{"compound": "orthorhombic ordered Sn0.75Ge0.25", "space_group": "Pmn21, #31", "system": "temperature: 300, bands: hse06", "method": "Boltzmann transport with scattering in proportion to the density of states (r²SCAN's bands fitted to HSE06's, with spin-orbit coupling)", "undoped Seebeck coefficient at 300 K (scattering rate proportional to the DOS) [uV/K]": -74}
{"compound": "HgWS2", "space_group": "P-3m1", "system": "temperature: 300", "method": "scattering in proportion to the density of states in r²SCAN with spin-orbit coupling", "undoped Seebeck coefficient at 300 K (scattering rate proportional to the DOS) [uV/K]": 201}